Relaxed structures from a DFT study of SiI3CH3 adsorbed on Si-terminated Mo5Si3(110)

They can include metastable forms and reference structures, such as a clean host or a free molecule. Learned potentials proposed many of the starting structures, and made any amorphous part.

A slab (CH3I3Mo30Si25), relaxed in rev-vdW-DF2 with the first 21 atoms held:
62
Lattice="10.0396 0 0 -0.743 10.012 0 0 0 25" pbc="T T F"
Si 9.141 0.834 6
Si 7.344 2.503 6
Si 5.547 4.172 6
Si 3.75 5.84 6
Si 1.953 7.509 6
Si 0.156 9.178 6
Mo 6.842 0.161 7.01
Mo 1.4 1.508 7.01
Mo 3.248 3.498 7.01
Mo 7.846 4.845 7.01
Mo -0.346 6.835 7.01
Mo 4.251 8.183 7.01
Si 4.121 0.834 7.129
Si 0.527 4.172 7.129
Si 6.973 7.509 7.129
Mo 8.93 2.409 8.058
Mo 5.758 2.597 8.058
Mo 5.335 5.746 8.058
Mo 2.164 5.935 8.058
Mo 1.741 9.083 8.058
Mo 8.61 9.272 8.058
Mo 5.002 0.016 9.427
Si 0.769 0.836 9.376
Si 7.47 0.834 9.378
Mo 3.237 1.653 9.427
Mo 1.412 3.35 9.411
Si 3.873 4.175 9.377
Si 7.227 4.178 9.394
Mo -0.361 4.997 9.442
Si 0.273 7.5 9.393
Si 3.628 7.505 9.378
Mo 6.083 8.336 9.403
Mo 7.857 6.689 9.454
Mo 8.924 2.429 10.741
Mo 5.749 2.583 10.726
Mo 5.362 5.747 10.736
Mo 2.141 5.939 10.739
Mo 1.752 9.09 10.722
Mo 8.613 9.244 10.738
Mo 6.832 0.158 11.724
Mo 1.409 1.527 11.717
Mo 3.231 3.485 11.718
Mo 4.253 8.191 11.725
Si 4.123 0.831 11.843
Si 0.551 4.15 11.771
Mo 7.846 4.831 11.848
Si 6.901 7.573 11.766
Mo -0.329 6.846 11.865
Si 9.139 0.827 12.741
Si 3.754 5.835 12.744
Si 7.321 2.472 12.799
Si 5.506 4.134 12.77
Si 1.989 7.532 12.791
Si 0.194 9.232 12.77
I 8.427 6.207 14.309
I 1.167 3.296 15.396
Si -0.056 5.255 16.213
I 1.435 7.119 16.828
H 8.137 4.036 17.301
C 8.827 4.831 17.622
H 8.249 5.718 17.92
H 9.41 4.476 18.483

A slab (CH3I3Mo30Si25), relaxed in rev-vdW-DF2 with the first 21 atoms held:
62
Lattice="10.0396 0 0 -0.743 10.012 0 0 0 25" pbc="T T F"
Si 9.141 0.834 6
Si 7.344 2.503 6
Si 5.547 4.172 6
Si 3.75 5.84 6
Si 1.953 7.509 6
Si 0.156 9.178 6
Mo 6.842 0.161 7.01
Mo 1.4 1.508 7.01
Mo 3.248 3.498 7.01
Mo 7.846 4.845 7.01
Mo -0.346 6.835 7.01
Mo 4.251 8.183 7.01
Si 4.121 0.834 7.129
Si 0.527 4.172 7.129
Si 6.973 7.509 7.129
Mo 8.93 2.409 8.058
Mo 5.758 2.597 8.058
Mo 5.335 5.746 8.058
Mo 2.164 5.935 8.058
Mo 1.741 9.083 8.058
Mo 8.61 9.272 8.058
Mo 5.002 0.016 9.428
Si 0.767 0.838 9.376
Si 7.471 0.833 9.377
Mo 3.237 1.654 9.428
Mo 1.412 3.351 9.413
Si 3.873 4.175 9.377
Si 7.229 4.176 9.393
Mo -0.361 4.997 9.444
Si 0.272 7.501 9.392
Si 3.629 7.507 9.378
Mo 6.085 8.335 9.405
Mo 7.857 6.687 9.453
Mo 8.924 2.429 10.74
Mo 5.748 2.583 10.723
Mo 5.363 5.744 10.737
Mo 2.143 5.941 10.738
Mo 1.75 9.096 10.716
Mo 8.614 9.242 10.737
Mo 6.831 0.153 11.722
Mo 1.41 1.524 11.719
Mo 3.234 3.49 11.721
Mo 4.255 8.188 11.729
Si 4.121 0.833 11.846
Si 0.558 4.145 11.773
Si 6.908 7.567 11.77
Mo 7.845 4.83 11.852
Mo -0.331 6.841 11.864
Si 9.137 0.823 12.74
Si 3.756 5.836 12.742
Si 7.318 2.466 12.793
Si 5.507 4.132 12.771
Si 1.989 7.545 12.777
Si 0.192 9.228 12.772
I 8.482 6.138 14.318
H 1.242 3.349 14.616
H 9.732 2.628 15.157
C 0.556 3.235 15.47
Si -0.018 4.899 16.067
H 1.08 2.724 16.293
I 1.876 6.397 16.513
I 8.545 4.671 18.025

A slab (CH3I3Mo30Si25), relaxed in rev-vdW-DF2 with the first 21 atoms held:
62
Lattice="10.0396 0 0 -0.743 10.012 0 0 0 25" pbc="T T F"
Si 9.141 0.834 6
Si 7.344 2.503 6
Si 5.547 4.172 6
Si 3.75 5.84 6
Si 1.953 7.509 6
Si 0.156 9.178 6
Mo 6.842 0.161 7.01
Mo 1.4 1.508 7.01
Mo 3.248 3.498 7.01
Mo 7.846 4.845 7.01
Mo -0.346 6.835 7.01
Mo 4.251 8.183 7.01
Si 4.121 0.834 7.129
Si 0.527 4.172 7.129
Si 6.973 7.509 7.129
Mo 8.93 2.409 8.058
Mo 5.758 2.597 8.058
Mo 5.335 5.746 8.058
Mo 2.164 5.935 8.058
Mo 1.741 9.083 8.058
Mo 8.61 9.272 8.058
Mo 5.012 0.009 9.403
Si 0.781 0.842 9.394
Si 7.468 0.837 9.378
Mo 1.416 3.347 9.442
Si 3.866 4.164 9.393
Si 7.222 4.166 9.376
Mo -0.357 4.993 9.411
Mo 7.855 6.688 9.427
Si 0.283 7.508 9.377
Si 3.622 7.511 9.378
Mo 6.091 8.326 9.427
Mo 3.238 1.656 9.454
Mo 8.951 2.404 10.741
Mo 5.731 2.598 10.738
Mo 5.341 5.757 10.722
Mo 2.17 5.912 10.739
Mo 1.74 9.11 10.736
Mo 8.596 9.262 10.726
Mo 6.84 0.15 11.724
Mo 7.864 4.855 11.717
Mo -0.358 6.817 11.718
Mo 4.26 8.184 11.725
Si 4.191 0.767 11.766
Mo 1.386 1.508 11.848
Si 0.504 4.194 11.771
Si 6.969 7.51 11.843
Mo 3.258 3.516 11.865
Si 7.337 2.5 12.742
Si 1.947 7.513 12.744
Si 9.112 0.809 12.799
Si 5.598 4.214 12.77
Si 3.769 5.878 12.791
Si 0.121 9.134 12.77
I 2.718 2.186 14.308
I 9.662 4.757 15.394
Si 1.657 3.666 16.214
I 3.415 5.276 16.84
H 0.561 1.737 17.29
C 1.308 2.476 17.616
H 2.23 1.957 17.913
H 0.913 3.03 18.48

A slab (CH3I3Mo30Si25), relaxed in rev-vdW-DF2 with the first 21 atoms held:
62
Lattice="10.0396 0 0 -0.743 10.012 0 0 0 25" pbc="T T F"
Si 9.141 0.834 6
Si 7.344 2.503 6
Si 5.547 4.172 6
Si 3.75 5.84 6
Si 1.953 7.509 6
Si 0.156 9.178 6
Mo 6.842 0.161 7.01
Mo 1.4 1.508 7.01
Mo 3.248 3.498 7.01
Mo 7.846 4.845 7.01
Mo -0.346 6.835 7.01
Mo 4.251 8.183 7.01
Si 4.121 0.834 7.129
Si 0.527 4.172 7.129
Si 6.973 7.509 7.129
Mo 8.93 2.409 8.058
Mo 5.758 2.597 8.058
Mo 5.335 5.746 8.058
Mo 2.164 5.935 8.058
Mo 1.741 9.083 8.058
Mo 8.61 9.272 8.058
Mo 5.006 0.014 9.428
Si 0.772 0.835 9.377
Si 7.476 0.83 9.376
Mo 3.241 1.652 9.427
Mo 1.415 3.346 9.405
Si 3.871 4.173 9.378
Si 7.228 4.18 9.392
Mo 7.86 6.684 9.445
Si 0.271 7.505 9.393
Si 3.626 7.505 9.378
Mo 6.087 8.329 9.413
Mo -0.357 4.994 9.453
Mo 8.925 2.438 10.736
Mo 5.751 2.585 10.716
Mo 5.356 5.739 10.739
Mo 2.136 5.936 10.736
Mo 1.752 9.097 10.724
Mo 8.615 9.251 10.74
Mo 6.834 0.144 11.719
Mo 1.414 1.516 11.722
Mo 3.244 3.492 11.728
Mo 4.266 8.191 11.723
Si 4.123 0.836 11.846
Si 0.591 4.114 11.77
Si 6.941 7.535 11.775
Mo 7.83 4.839 11.864
Mo -0.345 6.85 11.852
Si 9.147 0.847 12.738
Si 3.743 5.844 12.741
Si 7.308 2.453 12.772
Si 5.51 4.135 12.777
Si 1.992 7.548 12.771
Si 0.181 9.215 12.794
I 9.058 5.543 14.318
H 6.325 8.382 14.624
H 7.882 9.068 15.191
C 7.003 8.476 15.488
Si 7.536 6.793 16.072
H 6.478 8.987 16.309
I 5.602 5.336 16.485
I 9 6.964 18.045

A slab (CH3I3Mo30Si25), relaxed in rev-vdW-DF2 with the first 21 atoms held:
62
Lattice="10.0396 0 0 -0.743 10.012 0 0 0 25" pbc="T T F"
Si 9.141 0.834 6
Si 7.344 2.503 6
Si 5.547 4.172 6
Si 3.75 5.84 6
Si 1.953 7.509 6
Si 0.156 9.178 6
Mo 6.842 0.161 7.01
Mo 1.4 1.508 7.01
Mo 3.248 3.498 7.01
Mo 7.846 4.845 7.01
Mo -0.346 6.835 7.01
Mo 4.251 8.183 7.01
Si 4.121 0.834 7.129
Si 0.527 4.172 7.129
Si 6.973 7.509 7.129
Mo 8.93 2.409 8.058
Mo 5.758 2.597 8.058
Mo 5.335 5.746 8.058
Mo 2.164 5.935 8.058
Mo 1.741 9.083 8.058
Mo 8.61 9.272 8.058
Mo 5.005 0.015 9.427
Si 0.772 0.834 9.378
Si 7.474 0.833 9.376
Mo 3.241 1.653 9.427
Mo 1.416 3.345 9.403
Si 3.871 4.176 9.378
Si 7.227 4.18 9.393
Mo 7.861 6.684 9.443
Si 0.273 7.502 9.394
Si 3.627 7.505 9.377
Mo 6.088 8.33 9.411
Mo -0.358 4.992 9.453
Mo 8.926 2.436 10.738
Mo 5.748 2.59 10.721
Mo 5.358 5.742 10.739
Mo 2.138 5.934 10.737
Mo 1.751 9.098 10.725
Mo 8.615 9.251 10.741
Mo 6.835 0.142 11.717
Mo 1.411 1.511 11.724
Mo 3.247 3.49 11.725
Mo 4.268 8.195 11.718
Si 4.12 0.837 11.844
Si 0.599 4.108 11.765
Mo -0.348 6.849 11.847
Si 6.948 7.531 11.772
Mo 7.829 4.835 11.865
Si 9.143 0.841 12.742
Si 3.746 5.847 12.745
Si 7.306 2.449 12.771
Si 5.511 4.148 12.789
Si 1.992 7.547 12.77
Si 0.179 9.208 12.798
I 9.11 5.47 14.31
I 6.369 8.407 15.415
Si 7.548 6.413 16.212
I 6.02 4.57 16.793
H 9.395 7.589 17.345
C 8.693 6.796 17.642
H 9.255 5.898 17.933
H 8.102 7.143 18.502
